DFT results

Compound & Symmetry & Case & Theory & Remark & Result \\
\hline
YOF & - & Y migration by the vacancy mechanism, rhombohedral, charge -3 & RPA+ on r2SCAN's orbitals & not checked against measurements & activation energy for one nearest-neighbor hop (3.58 Å) 3.40 eV \\
MoS2 & P63/mmc & Si migration by the interstitial mechanism, bulk 2H, charge 0 & HSE06 & - & energy barrier for migration within the (0 0 1) plane 0.61 eV \\
TiO2 & - & Cl migration by the interstitial mechanism, anatase, charge +1 & RPA+ on HSE06's orbitals & this method missed its lab check & (0 0 1) in-plane migration barrier 1.08 eV \\
rutile germanium dioxide & - & migration of the Cl$_{O}$–V$_{O}$ pair, +1 charge state & HSE06 & - & three-dimensional migration energy 4.58 eV; highest saddle-point energy for solute jumps 3.21 eV \\
Al2O3 & - & Ru migration by the interstitial mechanism, corundum, charge +2 & HSE06 & At the highest saddle the closed shell isn't the lowest electronic state; this method missed its lab check & [0 0 1] migration barrier 4.65 eV \\
Si & - & F migration by the interstitial mechanism, diamond-cubic, charge +1 & CCSD(T) embedded in RPA+ & At the lowest form or the saddle a carrier is only weakly bound, and spreads over much of the supercell; HSE06's gap at that k-point is only 0.46 eV in one structure, and the RPA is unsure at small gaps; The program warned of gap_may_close; The region's orbitals weren't clearly set apart from the rest in both structures, so the two regions may not be alike; not checked against measurements & three-dimensional diffusion barrier 1.76 eV \\
zircon-type ZrSiO$_{4}$ & - & interstitial Sn (Sn$_{i}$) diffusion, neutral & HSE06 & - & [0 0 1] migration barrier 0.58 eV \\
InP & - & Ru migration by the interstitial mechanism, zinc-blende, charge 0, unpaired electrons: 2 & RPA+ on r2SCAN's orbitals & - & three-dimensional diffusion barrier 0.51 eV \\